Q: What does HSE give for hexagonal CuLuGe [P63/mmc, #194] (on the lattice of LuCuSi)?
A: The calculated E_gap is 0.0 eV.

Q: What does HSE give for monoclinic Cu2Ba2STeSe [Cm, #8] (+2% biaxial strain in the (001) plane)?
A: The calculated Eg (direct) is 1.841 eV, the strain energy per atom is 4.026 meV atom⁻¹ and the mean in-plane stress (negative in compression) is 1.176 GPa.

Task: estimate the optB88-vdW result for rhombohedral RuGe [R-3m, #166].
Answer: near-Fermi-level density of states (DOS, window half-width ≈ 0.2 eV) 1.256 states/eV per atom and average band velocity magnitude at EF 2.841 10⁵ m/s

Q: What does GGA-PBEsol give for Sc2InN3 [Pmmm]?
A: The K0 is 201 GPa.